elemental tin (Sn) (space group No. 221), at 1 gigapascals by PBE+D3(BJ) (remark: doubtful) => density of states within about 0.2 eV of the Fermi level 0.565 states/eV per atom, mean Fermi velocity 13.43 10⁵ m/s
N<sub>5</sub>Nb<sub>3</sub>Zr<sub>2</sub> (space group No. 166), constrained to the Ru<sub>2</sub>Nb<sub>3</sub>N<sub>5</sub> lattice by LDA => density of states within about 0.2 eV of the Fermi level 0.398 states/eV per atom
HfSTe (space group No. 186) by PBE+D3(BJ) => theoretical band gap 0.00 eV
MoO<sub>6</sub>W (space group No. 123), at 7.5 gigapascals by SCAN => theoretical smallest direct gap 0.572 eV